Simulation summary

DFT (r2SCAN) run on trigonal CuYTeSe in P3m1, no. 156 finished: ΔH_f = -1.25 eV/atom
DFT (PBE) run on hexagonal Tc2Sm in P63/mmc, no. 194 finished: ΔH_f = -0.04 eV/atom
DFT (r2SCAN) run on trigonal HfTbN2F in P3m1, no. 156 finished: ΔH_f = -2.43 eV/atom
DFT (r2SCAN) run on tetragonal Ni4NbZrSi4 in P4/mmm, no. 123 finished: ΔH_f = -0.71 eV/atom
r²SCAN+D4 run on triclinic Si4N2H6Br8 in P1, no. 1, treated as non-magnetic finished: ΔH_f = -0.59 eV/atom
r²SCAN+U+rVV10 run on hexagonal MoCl3 in P63/mcm, no. 193 finished: ΔH_f = -1.26 eV/atom; vs experiment: MoCl3 (phase not stated): formation enthalpy = -403.3 kJ/mol
DFT (PBE) run on trigonal Nd2TeS2 in P-3m1, no. 164 finished: ΔH_f = -1.88 eV/atom
DFT (PBEsol) run on orthorhombic MnBO3 in Pnma, no. 62 finished: ΔH_f = -1.97 eV/atom
DFT (r2SCAN) run on monoclinic ReVMn2O6 in P21/c, no. 14 finished: ΔH_f = -2.01 eV/atom
DFT (r2SCAN) run on GdPtSi in P63/mmc finished: ΔH_f = -1.20 eV/atom
r²SCAN+U+rVV10 run on monoclinic Mn2NaKO4 in P21, no. 4 finished: ΔH_f = -1.96 eV/atom
DFT (PBEsol) run on tetragonal Be2PtPd in I4/mmm, no. 139 finished: ΔH_f = -0.71 eV/atom
DFT (r2SCAN) run on orthorhombic LaNaO2 in Pnma, no. 62 finished: ΔH_f = -2.86 eV/atom
r²SCAN+rVV10 run on monoclinic Hf2As4O13F2 in C2, no. 5 finished: ΔH_f = -2.16 eV/atom
r²SCAN+U+rVV10 run on orthorhombic Cs3Co2Cl7O4 in Cmm2, no. 35 finished: ΔH_f = -1.30 eV/atom
HSE06+D3 run on monoclinic (C4H8O2)(Cl2) in C2/m, no. 12 finished: ΔH_f = -0.34 eV/atom
r²SCAN+U run on RbCo(SeO4)2 in P-3 finished: ΔH_f = -1.10 eV/atom
DFT (r2SCAN) run on tetragonal Ti2Na2Sb2O in I4/mmm, no. 139 finished: ΔH_f = -1.26 eV/atom
r²SCAN+rVV10 run on monoclinic FeZr2P2 in P21/m, no. 11 finished: ΔH_f = -1.12 eV/atom
hybrid DFT (HSE06) run on monoclinic ZnLu8Sr3O16 in Pm, no. 6 finished: ΔH_f = -3.28 eV/atom
DFT (r2SCAN) run on orthorhombic CoLuGe in Pnma, no. 62 finished: ΔH_f = -0.64 eV/atom
r²SCAN+rVV10 run on tetragonal InCd2CuS4 in I-42m, no. 121 finished: ΔH_f = -0.70 eV/atom
r²SCAN+U run on tetragonal Mn2SiO4 in I-42d, no. 122 finished: ΔH_f = -2.52 eV/atom; vs experiment: Mn2SiO4 (tephroite, Pnma): formation enthalpy = -413.5 kcal/mol (298 K)
r²SCAN+rVV10 run on Ta3As2O10F in C2 finished: ΔH_f = -2.55 eV/atom
DFT (r2SCAN) run on orthorhombic FeRbBr3 in Ibam, no. 72 finished: ΔH_f = -1.23 eV/atom
r²SCAN+rVV10 run on PbCO3 in R3m finished: ΔH_f = -1.52 eV/atom; vs experiment: PbCO3 (orthorhombic, Pnma): formation enthalpy = -699.1 kJ/mol (298 K)
DFT (r2SCAN) run on orthorhombic IrRuO4 in Cmmm, no. 65 finished: ΔH_f = -1.08 eV/atom
r²SCANh run on monoclinic AcLa3N2Te3 in Cm, no. 8 finished: ΔH_f = -1.93 eV/atom
DFT (r2SCAN) run on tetragonal Ag2CaO4 in I41/a, no. 88 finished: ΔH_f = -1.11 eV/atom
DFT (r2SCAN) run on monoclinic IrBS3 in C2/m, no. 12 finished: ΔH_f = -0.35 eV/atom
DFT (r2SCAN) run on tetragonal Nb5Zr2Mg in P4/mmm, no. 123 finished: ΔH_f = 0.03 eV/atom
DFT (r2SCAN) run on orthorhombic ZnSiAs2 in Pna21, no. 33 finished: ΔH_f = -0.27 eV/atom; vs experiment: ZnSiAs2 (I-42d): formation enthalpy = -92.9 kJ/mol